Simulation summary

Task: estimate the N12 result for VGeP (I4mm, #107).
Answer: lowest optical phonon at the zone centre (negative if imaginary) 192.5 cm⁻¹